DFT results

LAK run on Ge3Si (space group P-4m2), at 6 GPa (remark: doubtful) finished: me* = 0.26 m_e
DFT (r2SCAN) run on orthorhombic K₃SbS₂Se₂ (space group No. 42) (remark: doubtful) finished: me* = 0.94 m_e
DFT (r2SCAN) run on monoclinic Cd₂Si₂P₃Bi (space group No. 5) finished: me* = 0.17 m_e
BLYP run on rhombohedral Cs₃PS₃ (space group No. 160) (remark: doubtful: it relaxed to a cell whose proportions differ from the given one's by over 8%) finished: me* = 0.86 m_e
DFT-PBEsol run on Al2BP2As (space group P3m1) finished: me* = 0.34 m_e
DFT (r2SCAN) run on LuInF4 (space group C2/c) finished: me* = 0.54 m_e
MGGAC run on monoclinic Ba₂La₂O₂S₃ (space group No. 12) finished: me* = 0.77 m_e
DFT (r2SCAN) run on monoclinic Sr₂LaNbO₆ (space group No. 12) (remark: doubtful) finished: me* = 0.94 m_e
DFT (r2SCAN) run on rhombohedral MgPb₅ZnTe₇ (space group No. 160) finished: me* = 0.61 m_e
hybrid DFT (HSE06) run on orthorhombic Rb₅H₄Cl (space group No. 71) finished: me* = 0.58 m_e
DFT (r2SCAN) run on tetragonal magnesium germanium nitride (space group No. 122) finished: me* = 0.25 m_e
mBEEF run on KSrSb (space group P63/mmc) finished: me* = 0.36 m_e
DFT-PBEsol run on BaAgSi2P3 (space group P21/m) finished: me* = 0.40 m_e
vdW-DF-cx run on orthorhombic hafnium germanate (space group No. 20) finished: me* = 0.59 m_e
TM run on rhombohedral Bi₂ScAlO₆ (space group No. 146) finished: me* = 0.53 m_e
DFT (r2SCAN) run on monoclinic MgZnCd₂S₂Se₂ (space group No. 6) finished: me* = 0.17 m_e
MS1 run on orthorhombic Pb₂HfOS₃ (space group No. 71) finished: me* = 0.23 m_e
DFT (r2SCAN) run on ScAlN2 (space group R3m), at 16 GPa (remark: doubtful) finished: me* = 1.54 m_e
GAM run on BaRaSe2 (space group P4/mmm), 1 + 1 superlattice (remark: doubtful) finished: me* = 0.46 m_e
DFT-PBEsol run on monoclinic CdHgZn₂TeSe₃ (space group No. 8) (remark: doubtful: the gap is so narrow that the bands may be inverted) finished: me* = 0.04 m_e
DFT (r2SCAN) run on FrRuCl2F4 (space group P-1) (remark: not the ground state; doubtful) finished: me* = 2.52 m_e
DFT (r2SCAN) run on tetragonal RbK₃S₂ (space group No. 115) finished: me* = 0.37 m_e
AK13 run on trigonal BaInBi (space group No. 156) finished: me* = 0.21 m_e
DFT (LDA) run on trigonal MgCd₂F₆ (space group No. 162) finished: me* = 0.46 m_e